Q: What does HSE06-D3(BJ)//r2SCAN+rVV10 give for the etch step (*Si)SiF3 + H2O(g) → *SiH + SiF3(OH)(g) (H2O breaking the last Si-Si back bond; once the site has reacted with 2 F2) on (2×1) Si(100) with one fluorine atom chemisorbed on each atom of the surface dimers (simulation box with 1.18 nm² in-plane area) (remark: not checked against measurements)?
A: The E_ads of the reactant (negative if bound) is -0.32 eV.

Task: estimate the r2SCAN+rVV10 result for the reaction O-WF5* + AlEt3 → O-WEtF4* + AlEt2F (ligand swap with a co-reactant; following O-H* + WF6 → O-WF5* + HF; the grafted W is bonded to one O of the surface) on α-cristobalite SiO2(101) with 4.9 Q3 silanols (single Si-OH) per nm² (slab model with a 1.63 nm² lateral cell) (remark: not checked against measurements).
Answer: reactant adsorption energy (negative if bound) -1.27 eV, reaction energy from separated reactants to separated products -0.49 eV, reaction energy for the lowest-energy site found, between separated reactants and separated products -0.61 eV, energy of the adsorbed products relative to the separated reactants, before desorption -2.14 eV and desorption energy of the gaseous product 1.65 eV